DFT results

crystal & space group & functional & remark & top optical phonon [cm-1] \\
\hline
Rh$_3$CuGa$_4$ & I4/mmm & DFT-PBEsol & without LO-TO splitting & 256 \\
Ca$_2$Zn$_3$Al & Cm & MACE-MPA-0 (machine-learned potential) & without LO-TO splitting & 226 \\
CsSrBi & P4/nmm & MACE-MPA-0+D3(BJ) (machine-learned potential) & without LO-TO splitting & 114 \\
SrNi$_4$P$_2$ & Cmmm & PET-OMat-S (machine-learned potential) & without LO-TO splitting & 391 \\